First-principles data

With HSEsol, of the electrons alone, at long wavelengths, we obtain for Ga2GeSe (I-42d) a linear birefringence of 0.075 and a RI of 3.382.
With HSEsol, of the electrons alone, at long wavelengths, we obtain for Cu2AlBS4 (I-4) a linear birefringence of 0.031 and a RI of 2.487.
Calculations on sodium peroxide (P-62m) with r2SCAN0, of the electrons alone, at long wavelengths yield a linear birefringence of 0.168 and a RI of 1.493.
With r2SCANh, of the electrons alone, at long wavelengths, we obtain for ordered Mg0.75Zn0.25Se (P-43m) a linear birefringence of 0.000 and a RI of 2.137.
With r2SCAN, of the electrons alone, at long wavelengths, we obtain for ordered MgTe0.5Se0.5 (R3m) a linear birefringence of 0.005 and a RI of 2.161.
With B3LYP, of the electrons alone, at long wavelengths, we obtain for zinc-blende GaP (F-43m) a linear birefringence of 0.000 and a RI of 3.031. Experiment gives it a refractive index of 3.3 (at 650 nm).
With HSEsol, of the electrons alone, at long wavelengths, we obtain for ordered Mg0.2Cd0.8Te (I-4m2) a linear birefringence of 0.016 and a RI of 2.572.
With r2SCAN, of the electrons alone, at long wavelengths, we obtain for CuIn5S8 (F-43m) a linear birefringence of 0.000 and a RI of 2.737.
With r2SCANh, of the electrons alone, at long wavelengths, we obtain for YSc3O6 (Ia-3) a linear birefringence of 0.000 and a RI of 1.987.
Calculations on KAgNb4P2S20 (P1) with HSEsol, of the electrons alone, at long wavelengths yield a linear birefringence of 0.528 and a RI of 2.276.
Calculations on HgBeTe2 (I-42d) with HSEsol, of the electrons alone, at long wavelengths yield a linear birefringence of 0.126 and a RI of 2.974.
With r2SCAN, of the electrons alone, at long wavelengths, we obtain for BiScS3 (R3c) a linear birefringence of 0.121 and a RI of 3.061.